DFT results

## BiAgSbTe₄ (No. 160)
r²SCAN+D4 results
ρ_calc: 7.33 g/cm^3
Fermi-level density of states: 0.49 per eV per atom

## InPt₂Sb (No. 59)
r2SCAN results
ρ_calc: 12.73 g/cm^3
ΔE vs. competing phases: 10 meV per atom
cohesive energy: 4.64 eV/atom
Fermi-level density of states: 0.40 per eV per atom

## Ti₃Pb₂Ba₂O₁₀ (No. 5)
r²SCAN+rVV10 results
ρ_calc: 7.21 g/cm^3
ΔE vs. competing phases: 22 meV per atom
cohesive energy: 6.12 eV/atom

## BiIn₂Au₃ (No. 63)
r²SCAN+rVV10 results
ρ_calc: 13.04 g/cm^3
cohesive energy: 3.37 eV/atom
Fermi-level density of states: 0.378 per eV per atom